Ni2P (space group Pnma); DFT-PBEsol; density: 7.58 g/cm³; states at Fermi level: 0.71 per eV per atom [experiment: Ni2P (hexagonal, P-62m): density = 7.33 g/cm³ (theoretical density)]
CsBr2F (space group P4mm); DFT-r2SCAN; volume: 33.7 Å³ per atom